Calculated properties

Ti5Fe4Ir (space group P4/mmm)
functional: r2SCAN + spin-orbit coupling
orbital moment of Ir for c-axis magnetisation: 0.014 μB
m_orb(Ir) for M ∥ a: 0.027 μB